Calculated properties

r2SCAN+rVV10 run on CsBaSb (space group P4/nmm, #129) finished: electron effective mass mn* (density of states) = 0.93 m_0, effective DOS Nc (T = 300 K) = 2.2e+19 cm⁻³, E_CB2 − E_CB1 = 0.00 eV, hole eff. mass = 1.2 m_0, mh* (DOS) = 2.4 m_0, effective density of states in the valence band at room temperature = 9.6e+19 cm⁻³
r²SCAN run on Ag2AlF5 (space group Cmcm, #63) finished: electron effective mass mn* (density of states) = 0.66 m_0, effective DOS Nc (T = 300 K) = 1.4e+19 cm⁻³, E_CB2 − E_CB1 = 0.80 eV, hole eff. mass = 4.4 m_0, mh* (DOS) = 12 m_0, effective density of states in the valence band at room temperature = 1e+21 cm⁻³